Simulation summary

polar orthorhombic (Pca21) Hf0.5Zr0.5O2 with Sc on 3.12% of the cation sites and H on 1.56% of the anion sites, stress-free, one quasi-random Zr16Hf15ScO63H cell, single domain, axis 1 the long one and 3 along the polarization as counted from fluorite; r2SCAN+rVV10; clamped-ion piezoelectric constant e33 0.63 C/m²; internal-strain part of the piezoelectric constant e33 -2.06 C/m²; clamped-ion elastic constant C33 434 GPa
wurtzite ZnO with Na on 16.7% of the cation sites and B on 16.7% of the cation sites, stress-free, one quasi-random Zn32Na8B8O48 cell, single domain; r2SCAN+rVV10; clamped-ion piezoelectric constant e33 -0.49 C/m²; internal-strain part of the piezoelectric constant e33 1.82 C/m²; clamped-ion elastic constant C33 323 GPa